orthorhombic InPtLa$_{2}$ in Cmcm by r²SCAN -> ρ × λ (worst axis) 25.5 ×10⁻¹⁶ Ω m²
Ti2RhPdCu2Al2 in P-4m2 by r²SCAN -> ρ × λ (worst axis) 15.4 ×10⁻¹⁶ Ω m²
La6Mg5Zn in Cmmm by r²SCAN -> ρ × λ (worst axis) 22.0 ×10⁻¹⁶ Ω m²
hexagonal Zn$_{3}$AuIrRhZr$_{3}$ in P$\bar{6}$ by r²SCAN -> ρ × λ (worst axis) 28.3 ×10⁻¹⁶ Ω m²
BaNi3Si2 in C2/m by r²SCAN -> ρ × λ (worst axis) 36.9 ×10⁻¹⁶ Ω m²
orthorhombic RhSc$_{3}$ in Immm by r²SCAN -> ρ × λ (worst axis) 16.3 ×10⁻¹⁶ Ω m²
La2Ni4InGa in P-3m1 by r²SCAN -> ρ × λ (worst axis) 18.3 ×10⁻¹⁶ Ω m²
DyCoGa in Pnma by r²SCAN -> ρ × λ (worst axis) 35.4 ×10⁻¹⁶ Ω m²
monoclinic AlCuNi$_{3}$Y in P2/m by r²SCAN -> ρ × λ (worst axis) 13.5 ×10⁻¹⁶ Ω m²
rhombohedral Al$_{15}$ZrTb$_{4}$ in R$\bar{3}$m by r²SCAN -> ρ × λ (worst axis) 29.3 ×10⁻¹⁶ Ω m²
monoclinic In$_{2}$Pd$_{8}$Mg in C2/m by r²SCAN -> ρ × λ (worst axis) 17.4 ×10⁻¹⁶ Ω m²
orthorhombic Cu$_{3}$Pt$_{3}$Ni$_{2}$ in Immm by r²SCAN -> ρ × λ (worst axis) 19.1 ×10⁻¹⁶ Ω m²
hexagonal Ir$_{2}$AcBa$_{3}$O$_{9}$ in P6$_{3}$/mmc by r²SCAN -> ρ × λ (worst axis) 103 ×10⁻¹⁶ Ω m², degree of transport spin polarisation -96 %
monoclinic Sn$_{5}$Fe$_{2}$Hf$_{4}$ in P2/m by r²SCAN -> ρ × λ (worst axis) 34.5 ×10⁻¹⁶ Ω m²
tetragonal CuMn$_{3}$Ca$_{2}$Ge$_{4}$ in P$\bar{4}$m2 by r²SCAN -> ρ × λ (worst axis) 104 ×10⁻¹⁶ Ω m², degree of transport spin polarisation 73 %
tetragonal InNi$_{2}$Y$_{2}$ in P4/mbm by r²SCAN -> ρ × λ (worst axis) 17.8 ×10⁻¹⁶ Ω m²
Sr3Mg7Sn4 in C2/m by r²SCAN -> ρ × λ (worst axis) 64.5 ×10⁻¹⁶ Ω m²
tetragonal Cu$_{2}$SiTe$_{4}$ in P$\bar{4}$2m by r2SCAN+rVV10 -> ρ × λ (worst axis) 20.8 ×10⁻¹⁶ Ω m²
tetragonal Fe$_{4}$CeB$_{4}$ in P4$_{2}$/n by r²SCAN -> ρ × λ (worst axis) 42.1 ×10⁻¹⁶ Ω m²
BaRh2Sn2 in I4/mmm by r²SCAN -> ρ × λ (worst axis) 27.8 ×10⁻¹⁶ Ω m²
tetragonal AlCu$_{3}$ in P4/mmm by r²SCAN -> ρ × λ (worst axis) 7.30 ×10⁻¹⁶ Ω m²
tetragonal Mg$_{12}$Pr in I4/mmm by r²SCAN -> ρ × λ (worst axis) 27.9 ×10⁻¹⁶ Ω m²
tetragonal Pt$_{3}$NbY$_{2}$Ge$_{4}$ in P$\bar{4}$m2 by r²SCAN -> ρ × λ (worst axis) 218 ×10⁻¹⁶ Ω m²
orthorhombic Al$_{5}$ZnCo$_{6}$ in Cmmm by r²SCAN -> ρ × λ (worst axis) 25.5 ×10⁻¹⁶ Ω m²